A Zn atom (bonded to 4 O; 3.71 Å from the defect) at an O vacancy holding two H (charge 0; as two H on metals; the missing O was bonded to 3 Zn; nearest metals Zn at 1.6 Å, Zn at 2.1 Å, Zn at 2.3 Å, Zn at 3.1 Å and In at 3.7 Å) in amorphous InGaZnO4 generated with a cooling rate of 270 K/ps was studied in r2SCAN (remark: such values missed their lab check; a learned potential made the glass), where its ⁶⁷Zn C_Q equals -25.8 MHz and its quadrupolar asymmetry equals 0.76.
Within r2SCAN, a Zn atom (neighbours O at 1.88, 1.89, 1.92 and 2.11 Å; nearest metal Ga at 2.95 Å; 2.75 Å from the defect) at an O vacancy (charge +2; the missing O was bonded to 1 Ga and 3 Zn; nearest metals Zn at 2.0 Å, Zn at 2.5 Å, Zn at 2.7 Å, Ga at 2.8 Å and Ga at 3.1 Å) in amorphous oxide with a metal composition of In:Ga:Zn = 1:3:6 (remark: such values missed their lab check; a learned potential made the glass; includes a lasting rearrangement of the glass) is found to have a ⁶⁷Zn C_Q of 24.5 MHz and a quadrupolar asymmetry of 0.59.
A Zn atom (neighbours O at 1.91, 1.91 and 2.03 Å; H at 1.71 Å; nearest metal Zn at 2.61 Å; 1.71 Å from the defect) at an O vacancy holding two H (charge 0; as two H on metals; the missing O was bonded to 1 Ga and 3 Zn; nearest metals Zn at 1.6 Å, Ga at 1.9 Å, Zn at 1.9 Å, Zn at 3.0 Å and Zn at 3.2 Å) in a-GaZnO (Ga:Zn = 1:2) was studied in HSE06 on r²SCAN geometries (remark: such values missed their lab check; a learned potential made the glass), where its ⁶⁷Zn C_Q equals 21.2 MHz and its quadrupolar asymmetry equals 0.42.
A Zn atom (bonded to 4 O at 1.87 to 2.10 Å) in a-GaZnO (Ga:Zn = 1:1) (defect-free, quenched sample 2) was studied in r2SCAN (remark: such values missed their lab check; a learned potential made the glass), where its ⁶⁷Zn C_Q equals -30.8 MHz and its quadrupolar asymmetry equals 0.31.